Calculated properties

HfO2 in P42/nmc, at 5 GPa by r²SCAN => calculated band gap 5.29 eV; vs experiment: HfO2 (phase not stated): band gap 5.6 eV (approximate, gate dielectric)
β-Y2Si2O7 in C2/m, +1% uniaxial strain along [010] by PBE0@PBE => calculated band gap 7.32 eV
monoclinic Cd3STe2 in Cm, biaxially strained by -2.4% in the (001) plane by Stillinger-Weber (force field) => energy relative to the unstrained cell 10.09 meV/atom, mean in-plane stress, positive in tension -2.206 GPa
Ta7Mn6B2C6 in P6/m by GGA-PBE => net magnetic moment 0.00 μB/atom